At the PET-OMat-S (machine-learned potential) level, a Te-for-S substitution (TeS) in orthorhombic AgCNS (1/8 substitution) shows a ΔE_sub of 0.7 eV. According to HSE, an Al-for-Si substitution (AlSi) (site 4 of 5) in ordered Sn0.0625Si0.4375Ge0.5 (#25) (1/14 substitution) has a computed largest energy gap near the Fermi level of 0.624 eV and a computed E_LUMO − E_HOMO of 0.000 eV. At the SCAN+rVV10 level, Mo3InS3(0001) surface (#176) (11.1 Å thin film) (remark: doubtful: the cells may differ in a second way, such as a distortion that only some of them made, so their differences needn't come from the stated change) shows an E_vac − E_F of 4.7 eV. According to HSE, a neutral Te-on-Mo antisite (TeMo) (site 1 of 2) in BaMo6Te6 (#174) (26-atom simulation cell) has a computed largest energy gap near the Fermi level of 0.433 eV and a computed E_LUMO − E_HOMO of 0.433 eV. According to HSE, the (10-10) surface of Ag5Se (P-62m) (17.5 Å film) has a computed bandgap energy of 0.0 eV. According to GGA-PBEsol, ordered Ta0.6Nb0.4W (#10) has an E_f of -0.1 eV/atom. According to r2SCAN+D3(BJ), a Cu-for-Zn substitution (CuZn) (site 4 of 6) in Zn6S3Se2Te (#156) (1/18 substitution) has a computed largest energy gap near the Fermi level of 1.219 eV and a computed E_LUMO − E_HOMO of 0.000 eV. At the r²SCAN level, a neutral As vacancy (VAs) in InGa3P3As (#38) (vs. pure elements, 32 atoms/cell) shows a defect formation enthalpy ΔH_f of 3.8 eV.